Calculated properties

[HSE06] MgSnO2 in Ama2: a-axis lattice constant = 8.141 Å, b = 7.315 Å, c lattice constant = 9.336 Å
[HSE06] Bi2S3 in P-1, neutral sulfur vacancy (4-fold site), 30-site supercell, μ_S at the S-rich limit (remark: doubtful: it includes the strain energy of another functional's geometry): defect formation enthalpy ΔH_f = 1.36 eV